DFT results

- h-BN-like Al0.75Sc0.25N with 6.25% Zr and 2.08% compensating vacancies on the cation sublattice, constrained to be planar, in-plane lattice fixed to that of wurtzite (0001) at -2% biaxial strain, one Al32Sc12Zr3N48 special quasirandom structure: LDA (remark: not checked against measurements) energy relative to the wurtzite film 275.9 meV per formula unit
- layered hexagonal phase of GaN containing zinc at 8.33% and silicon at 8.33% of the cation sites, constrained to stay flat, in-plane lattice fixed to that of wurtzite (0001) at -2% biaxial strain, one Ga40Zn4Si4N48 special quasirandom structure: PBEsol (remark: not checked against measurements) energy relative to the wurtzite film 614.4 meV per formula unit
- layered hexagonal phase of AlN containing magnesium at 8.33% and titanium at 8.33% of the cation sites, constrained to stay flat, in-plane lattice fixed to that of wurtzite (0001) at +2% biaxial strain, one Al40Mg4Ti4N48 special quasirandom structure: r2SCAN+rVV10 (remark: not checked against measurements) energy relative to the wurtzite film 182.7 meV per formula unit
- GaN with 16.7% cation-site In doping in the layered-hexagonal (h-BN-type) phase, layers held planar, in-plane lattice fixed to that of wurtzite (0001) at -2% biaxial strain, one Ga40In8N48 special quasirandom structure: r2SCAN+rVV10 (remark: not checked against measurements) energy relative to the wurtzite film 646.5 meV per formula unit